Simulation summary

| compound | space group | functional | D(EF) [per eV per atom] |
|---|---|---|---|
| trigonal Cu8ZrMg3 | P3m1, #156 | r2SCAN meta-GGA | 0.56 |